[HSE06 hybrid DFT] Al4P2AsSb (11-20) surface (P3m1, no. 156), 6.0 Å film: ionization potential (IP) = 5.61 eV
[DFT (PBEsol)] ZnSe (11-20) surface (R3m, no. 160), 6.0 Å film: ionization potential (IP) = 5.84 eV; vs expt.: ZnSe (F-43m): ionisation energy 6.82 eV (vacuum-cleaved surface)
[HSE06+D3] TiCl2 (C2/m, no. 12), two-dimensional crystal, 1 layer: ionization potential (IP) = 5.21 eV
[HSE06+D3] P2S3 (Pmn2_1, no. 31), two-dimensional crystal, 4 layers: ionization potential (IP) = 6.69 eV
[r2SCAN meta-GGA] CaMnCl4, Ga-for-Mn substitution (Ga(Mn)) in a sheet, 1 in 6: ionization potential (IP) = 5.75 eV
[HISS] ilmenite-type SnTiO3, two-dimensional crystal, 1 layer: ionization potential (IP) = 6.47 eV
[optB88-vdW] Rb2Te5 (110) surface (C2/m, no. 12), 13.5 Å film: ionization potential (IP) = 3.71 eV
[LDA+U] NiTi2O5 (001) surface (Cmcm, no. 63), 9.8 Å film: ionization potential (IP) = 5.79 eV
[MS2] VPtSe4, P-for-Se substitution (P(Se)) (site 3 of 4) in a sheet, 12.5% P: ionization potential (IP) = 5.07 eV
[HSE06 hybrid DFT] Cd3HgZnS5 (11-20) surface (R3m, no. 160), 8.1 Å film: ionization potential (IP) = 6.48 eV
[BEEF-vdW] CaBiS2Cl (C2/m), (100) surface, 13.2 Å film: ionization potential (IP) = 5.69 eV
[r2SCAN meta-GGA] AgCu2PSe4 (100) surface (I-42m, no. 121), 5.7 Å film: ionization potential (IP) = 5.36 eV
[r2SCAN meta-GGA] InGa2AsSb2 (010) surface (Cm, no. 8), 4.3 Å film: ionization potential (IP) = 5.13 eV
[HSE06 hybrid DFT] CdZn2S2Se (10-10) surface (P6_3mc, no. 186), 6.8 Å film: ionization potential (IP) = 6.42 eV
[HSE06 hybrid DFT] BaCuSF, (100) film, about 8 Å thick, with H for the outermost F: ionization potential (IP) = 4.35 eV
[DFT (PBEsol)] BaSn2O3 (001) surface (Imma, no. 74), 10.3 Å film: ionization potential (IP) = 4.22 eV